{"compound": "hafnium silicate", "space_group": "I4_1/amd", "system": "substitutional Cu impurity at the Hf site, -1 charge state, total spin 1, close to C2v", "method": "r2SCAN on HSE06 geometries", "summed spin population Σρ(Cu) [electrons]": 1.03, "summed spin population Σρ(Hf) [electrons]": 0.00, "summed spin population Σρ(O) [electrons]": 0.95, "summed spin population Σρ(Si) [electrons]": 0.01}
{"compound": "PF3 on nickel-terminated δ-Ni2Si(100) (axes b < a < c) with a pre-existing silicon coverage of 15.3 atoms per nm²", "system": "A = 1.05 nm²", "method": "rev-vdW-DF2", "d(F–P) in the adsorbate [angstrom]": 1.59}
{"compound": "gaseous OsI2", "system": "name: osmium diiodide", "method": "G0W0@ωB97X-D3(BJ)//ωB97X-D3(BJ)", "remark": "not checked against measurements", "negative of the energy of occupied level 1 relative to vacuum, counted from the highest, degenerate levels grouped [eV]": 8.7, "negative of the energy of occupied level 2 relative to vacuum, counted from the highest, degenerate levels grouped [eV]": 9.2, "negative of the energy of occupied level 3 relative to vacuum, counted from the highest, degenerate levels grouped [eV]": 9.9, "negative of the energy of occupied level 4 relative to vacuum, counted from the highest, degenerate levels grouped [eV]": 10.5, "negative of the energy of occupied level 5 relative to vacuum, counted from the highest, degenerate levels grouped [eV]": 10.7, "negative of the energy of occupied level 6 relative to vacuum, counted from the highest, degenerate levels grouped [eV]": 10.7}
{"compound": "regular Zn-O bond near the interface of an amorphous Al2O3 film on ZnO(11-20)", "system": "0.1 Å into the ZnO from interface 1, total charge 0, reaction: Zn-O + H2 → Zn-H + H-O", "method": "HISS + transition-state theory with a kT/h prefactor", "remark": "one path at one site in one model; not checked against measurements", "log10(k_rev/s⁻¹) with zero-point energy correction at 125 °C": 8.1, "log10(k_rev/s⁻¹) with zero-point energy correction at 400 °C": 10.3}
{"compound": "H/4H-SiC(0001) at a coverage of one H on every surface Si site", "system": "etch step (*C)3SiH + H2O2(g) → (*C)2SiH(OH) + *C(OH) (H2O2 breaking the Si-C back bond), in-plane cell area of 0.98 nm²", "method": "rev-vdW-DF2//r2SCAN+rVV10", "remark": "r2SCAN+rVV10 missed its lab check on barriers; a higher saddle may lie on the way; a lower path may exist; a structure isn't fully relaxed; on the hexagonally stacked one of this polytype's two terraces; other bonds change too; the saddle covers only part of the step; the saddle may be that of another motion", "kinetic barrier relative to an intermediate state [eV]": 5.18, "E_TS (relative to separated reactants) [eV]": 0.75, "backward barrier from a reaction intermediate [eV]": 5.28}
{"compound": "an extra Sn atom in amorphous LaAlO3", "system": "charge +3, Fermi level at mid-gap, mean over cells' lowest sites", "method": "HSE06 on r2SCAN geometries", "remark": "not checked against measurements; a learned potential made the glass", "solution energy relative to a free Sn atom [eV]": -1.55}
{"compound": "Ge(100)-(2×1) with every dimer capped by one SH and one H, the SH groups aligned on one side of the row", "system": "In atom (in C2H6In; bonded to 2 C, and to 2 S of the surface) of the adsorbed product of the step S-H* + InMe3 → S-InMe2* + CH4, surface coverage 0.78 nm⁻²", "method": "HSE06 ΔSCF on r2SCAN+rVV10 geometries", "remark": "not checked against measurements; the product may have lower forms", "In 3d5/2 BE shift (ref. In with 3 C neighbors in InMe3 gas) [eV]": -1.17}
{"compound": "CoCp2 adsorbed on bare monoclinic HfO2(001)", "system": "0.95 intact molecules per nm²", "method": "r2SCAN+rVV10", "remark": "partly dissociated, with a bond stretched by over 18%; the surface is metastable, as it has a lower form; a bond of the surface opens", "adsorption-induced deformation energy of the surface [eV]": 0.66, "adsorbate deformation energy [eV]": 2.27, "interaction energy between the deformed adsorbate and the deformed surface [eV]": -4.28, "nonlocal dispersion contribution to the adsorption energy [eV]": -0.76}
{"compound": "sphalerite zinc telluride", "system": "substitutional P impurity at the Te site, net charge -1 e", "method": "HSE06 (partly with r2SCAN force constants) + T-matrix", "remark": "not checked against measurements; the defect's scattering is probably a little low; a charged defect's resonance can depend on the cell's size", "lowest resonant phonon-scattering frequency, sharp or broad, from the scattering phase shifts [THz]": 2.4}
{"compound": "amorphous ternary oxide containing gallium and zinc in a mole ratio of 1 to 5", "system": "Ga atom (neighbours O at 1.81, 1.86, 1.86 and 1.87 Å; nearest metal Zn at 2.73 Å), pristine, quenched model 6", "method": "r2SCAN ΔSCF", "remark": "not checked against measurements; a learned potential made the glass", "XPS chemical shift ΔE_b of the Ga 2p level relative to its mean in the defect-free film [eV]": 0.08}
{"compound": "NH2/NH-terminated β-Si3N4(0001) with 6.0 NH2 nm⁻² and 6.0 NH nm⁻²", "system": "C atom (in a molecule with no bond to the surface; bonded to H, 2 C and Hf; one of 10 alike) of intact adsorbed HfCp2Cl2, surface coverage 0.67 nm⁻²", "method": "PBEsol ΔSCF on r2SCAN+rVV10 geometries", "remark": "its lab check passed, but had no case like this", "C 1s BE (vs. E_vac of the adsorbate-free surface, one-point calibration to experiment) [eV]": 289.18}
{"compound": "beta-gallium oxide", "system": "Fe–C complex (Fe_Ga–C_O), charge +3, spin 2, on the Ga site with 6 O at a mean 2.00 Å and the O site with 3 Ga at a mean 1.87 Å, about Cs symmetry", "method": "DD-PBE0 on HSE06 geometries", "summed spin population Σρ(C) [electrons]": 0.00, "summed spin population Σρ(Fe) [electrons]": 3.68, "summed spin population Σρ(Ga) [electrons]": 0.03, "summed spin population Σρ(O) [electrons]": 0.29}
{"compound": "CO2 on Al-terminated RuAl(100) with 11.2 preadsorbed CO per nm²", "system": "A = 1.07 nm²", "method": "rev-vdW-DF2", "remark": "this method missed its lab check on clean surfaces; an adsorbed state may be short-lived", "adsorption energy ΔE_ads (exothermic negative) [eV]": -0.12}
{"compound": "hydroxylated (0001) slab of wurtzite ZnO (bridging OH: 5.6 nm⁻²)", "system": "surface Zn atom (bonded to 4 O; 1.3 Å below the adsorbate-free surface's top heavy atom; one of 2 alike) beside the adsorbed product of the step OH* + H2S → SH* + H2O, surface coverage 0.92 nm⁻²", "method": "HSE06 ΔSCF on r2SCAN+rVV10 geometries", "remark": "its lab check passed, but had no case like this; the slab has an unscreened polarization field; the slab's own field lowers the top's lines by roughly 0.2 eV against the substrate's; its calibration, in a metal, may not carry over; the product may have lower forms", "Zn 2p3/2 BE (vs. E_vac of the adsorbate-free surface, one-point calibration to experiment) [eV]": 1024.78}
{"compound": "anatase TiO2 with 1 In for Ti and 1 Sb for Ti in 16 formula units", "system": "lowest arrangement found, stress-free, space group P1, the ideal anatase cell's axes a ≤ b", "method": "r2SCAN+rVV10", "remark": "not checked against measurements; functionals disagree on whether it's polar; the cell is polar, so this may be a frozen ferroelectric's response; includes local shifts around the defects", "point-charge polarization with formal ionic charges [μC/cm²]": 1.3}
{"compound": "amorphous ternary oxide containing indium and zinc in a mole ratio of 1 to 1", "system": "O atom (bonded to 1 In and 3 Zn; 3.32 Å from the defect) at interstitial H (charge -1; as a hydroxyl; nearest metals Zn at 2.5 Å, Zn at 2.5 Å, In at 2.6 Å, In at 2.9 Å and In at 3.1 Å)", "method": "HSE06 on r2SCAN geometries", "remark": "such values missed their lab check; a learned potential made the glass; it may ionize in a larger cell; metals trap two of the electrons, and in HSE06 such forms are almost never as stable as charge +1; includes a lasting rearrangement of the glass", "C_Q (e²qQ/h) of ¹⁷O [MHz]": -2.66}
{"compound": "ordered Ga0.125Al0.875N", "space_group": "Cm", "system": "substitutional Ce impurity at the Al site, ordered compound, not a random alloy, Wyckoff site 4b, 4 × N at d_avg = 1.89 Å", "method": "r2SCAN with HSE06 band edges", "remark": "less sure for a partly filled d or f shell; the host's gap may be too narrow; not checked against measurements", "E(+1/0) - E_VBM [eV]": 2.96, "E_CBM - E(+1/0) [eV]": 2.27}
{"compound": "SiO2(101) (α-cristobalite, single SiOH: 4.9 nm⁻²)", "system": "Al atom (bonded to 3 N, and to O of the surface) of intact adsorbed Al(NEt2)3, surface coverage 0.61 nm⁻²", "method": "r2SCAN ΔSCF on r2SCAN+rVV10 geometries", "remark": "not checked against measurements; at best metastable, as a reacted form is lower", "core-level Al 2p3/2 binding-energy shift (relative to Al bonded to 3 N in gaseous Al(NEt2)3) [eV]": 0.57, "initial-state part of the Al 2p3/2 shift (relative to Al bonded to 3 N in gaseous Al(NEt2)3) [eV]": 1.04, "final-state (screening) part of the Al 2p3/2 shift (relative to Al bonded to 3 N in gaseous Al(NEt2)3) [eV]": -0.47}
{"compound": "In2O3 (Ia-3) doped with molybdenum to 9.5×10²⁰ cm⁻³ (3.12% of the indium sites)", "system": "periodic supercell, dopant charge state q = 0, site next to 6 O, undoped r2SCAN cell parameters, site point group -3, SOC not included", "method": "LAK on r2SCAN geometries", "remark": "not checked against measurements; another form is close in energy, and other methods may prefer it; dopant states pin the Fermi level, so the carrier count is an estimate", "rms electron–defect scattering matrix element of the dopant multiplied by supercell volume Ω, for q = 0.62 Å⁻¹ at 1.21 eV from the conduction band edge [eV Å³]": 61}
{"compound": "reaction Ni(acac)2* → Ni(acac)* + acac* on Ni/Si-terminated NiSi(111) precovered with 2.6 H per nm²", "system": "1.54 nm² cell, acac: acetylacetonate", "method": "rev-vdW-DF2", "remark": "this method missed its lab check on clean surfaces' barriers; the layer rearranges into a higher form than its reference, and a lower one may exist; the path may rise further; only an estimate, as no saddle converged; DFT didn't follow the whole path", "forward activation barrier from the adsorbed reactant [eV]": 0.70, "TS energy vs. gas-phase reactant [eV]": -1.79}
{"compound": "Si4O5N2 on (001) silicon", "system": "Si atom (bonded to 4 Si at 2.31 to 2.35 Å; 2.8 Å from the defect's centre; 5.1 Å into the Si from the interface) at interstitial H (charge +1; 5.4 Å into the Si from the interface) in a stack", "method": "r2SCAN ΔSCF on HSE06 geometries", "remark": "atoms' shifts narrowly missed their lab check; one small model of the interface; the frozen core made Si's shifts 12% too large in test molecules", "ΔBE(Si 2p) vs. the interior mean of defect-free Si [eV]": 0.27}
{"compound": "amorphous ternary oxide containing gallium and zinc in a mole ratio of 2 to 1", "system": "O atom (bonded to 2 Ga and 1 Zn; 3.80 Å from the defect) at an O vacancy with two H 3.4 and 5.8 Å away (charge +2; as one H on metal and a hydroxyl; the missing O was bonded to 2 Ga and 1 Zn; the metals nearest to the vacant site are Ga at 1.7 Å, Ga at 2.0 Å, Zn at 2.2 Å, Ga at 3.3 Å and Zn at 3.4 Å)", "method": "HSE06 on r2SCAN geometries", "remark": "such values missed their lab check; a learned potential made the glass; includes a lasting rearrangement of the glass", "C_Q (e²qQ/h) of ¹⁷O [MHz]": 5.87}
{"compound": "gaseous AlF3(OMe2)", "system": "name: (dimethyl ether)trifluoroaluminium", "method": "binary-encounter-Bethe (BEB) theory on G0W0 levels//ωB97X-D3(BJ)", "remark": "not checked against measurements", "electron energy at which the ionization cross section peaks [eV]": 97}
{"compound": "initially bare rutile SnO2(110), after replacing 7.0 O per nm² by S", "system": "cell area 1.29 nm²", "method": "rev-vdW-DF2//r2SCAN+rVV10", "remark": "sensitive to the slab's thickness", "vacuum potential energy step change from the unmodified surface, relative to the deep-slab potential [eV]": -0.56}
{"compound": "the gas-phase ligand exchange Al(CH3)2Cl + GeH4 → AlH(CH3)Cl + GeH3CH3", "method": "ωB97M-V//ωB97X-D3(BJ)", "κ_Eck at 100 °C for the highest-lying TS": 1.1, "κ_Eck at 200 °C for the highest-lying TS": 1.1, "κ_Eck at 300 °C for the highest-lying TS": 1, "κ_Eck at 400 °C for the highest-lying TS": 1}
{"compound": "step CH3CH2OH* + I* → CH3CH2O* + HI* on Mo(110) with a preadsorbed I coverage of 5.3 nm⁻²", "system": "A = 1.12 nm²", "method": "r2SCAN+rVV10//rev-vdW-DF2", "remark": "not checked against measurements; the layer rearranges into a higher form than its reference, and a lower one may exist", "reaction energy for separately adsorbed reactants and products [eV]": 0.89}
{"compound": "the reaction Ir(EtCp)(cod)* → Ir(cyclo[C(CHCH3)CHCHCHCH])(cod)* + H* on Ir(211) precovered with 5.5 H per nm²", "system": "1.82 nm² cell, cod: 1,5-cyclooctadiene", "method": "rev-vdW-DF2", "C-H separation at the saddle point for the dissociating bond [angstrom]": 1.46, "ν_imag of the transition state (magnitude, slab frozen) [cm-1]": 599, "Q_ads^TS (Bader, net) [e]": -0.06, "ZPE correction to the forward barrier [eV]": -0.16}
{"compound": "α-Ga2O3 (R-3c) with a 6.25% Ge fraction on the Ga sublattice (2.6×10²¹ cm⁻³)", "system": "neutral dopants arranged periodically, fixed undoped r2SCAN cell, without spin-orbit interaction", "method": "LAK on r2SCAN geometries", "remark": "not checked against measurements", "free electrons per dopant": 1}
{"compound": "Nb4N3", "space_group": "I4/mmm", "system": "palladium impurity atoms dissolved, chemical-potential range limited by precipitation of the pure elements or by vacancies forming spontaneously, without other compounds as competing phases", "method": "PBEsol on r2SCAN geometries", "remark": "the same calculation in r2SCAN missed its lab check", "activation energy for Nb-vacancy-mediated diffusion at equilibrium under Nb-rich conditions, referenced to the most stable site [eV]": 5.28, "equilibrium activation energy for diffusion by the Nb vacancy mechanism, relative to its most stable site (N-rich limit) [eV]": 3.25}
{"compound": "reaction HMe-amd* → Me-amd* + H* on Co(0001)", "system": "HMe-amd: N,N'-dimethylacetamidine, Me-amd: N,N'-dimethylacetamidinate", "method": "harmonic transition-state theory on rev-vdW-DF2", "remark": "this method missed its lab check on barriers", "200 °C forward rate constant, log10(k/s⁻¹)": 10.0, "300 °C forward rate constant, log10(k/s⁻¹)": 10.7, "400 °C forward rate constant, log10(k/s⁻¹)": 11.2, "log10 of the site-normalized backward rate constant in s⁻¹ at unit coverages, 300 °C": 5.2, "log10 of the reactive sticking coefficient at 300 °C": 0.0}
{"compound": "amorphous InGa3Zn2O8 capped with amorphous HfO2", "system": "O atom (bonded to 3 Hf at 2.05 to 2.30 Å; 2.6 Å from the defect's centre; 1.7 Å into the amorphous HfO2 from the interface) at an O vacancy (charge +2; 1.1 Å into the amorphous HfO2 from the interface) in a stack", "method": "PBEsol ΔSCF on HSE06 geometries", "remark": "atoms' shifts narrowly missed their lab check; one small model of the interface; includes a wider rearrangement of the stack", "ΔE_B(O 1s) referenced to the average line position inside the a-HfO2 layer without the defect [eV]": 0.48, "O 1s ΔBE (initial-state part, ref. mean BE inside a-HfO2 without the defect) [eV]": 0.60, "core-hole screening part of the oxygen 1s XPS peak shift from the mean position inside the defect-free amorphous HfO2 layer [eV]": -0.12}
{"compound": "(001)Si/SiO2 structure (model no. 3)", "system": "Si atom (bonded to 3 O at 1.61 to 1.65 Å and 1 Si at 2.53 Å; 1.3 Å from the defect's centre; 5.6 Å into the amorphous SiO2 from the other interface) at an O vacancy (charge 0; 5.6 Å into the amorphous SiO2 from the interface) in a stack", "method": "PBEsol ΔSCF on HSE06 geometries", "remark": "atoms' shifts narrowly missed their lab check; one small model of the interface; the frozen core made Si's shifts 12% too large in test molecules; includes this model's interface dipole", "ΔBE(Si 2p) vs. the interior mean of defect-free Si [eV]": 3.42, "initial-state Si 2p CLS vs. the mean line of the defect-free Si interior [eV]": 1.65, "ΔBE(Si 2p), final-state term, w.r.t. mean line inside defect-free Si [eV]": 1.77}